formula & space group & system & functional & remark & e²qQ/h (⁹¹Zr) [MHz] & η$_{EFG}$ \\
\hline
monoclinic ZrO2 & P21/c & F on O's site next to F on O's site, charge +1, spin 1/2, on the O site with 3 Zr at a mean 2.09 Å and the O site with 3 Zr at a mean 2.09 Å, about C1 symmetry, nucleus: Zr with 5 O at 2.11 to 2.20 Å and 2 F at 2.21 Å, with the most spin & HSE06 & not checked against measurements & -37.1 & 0.67 \\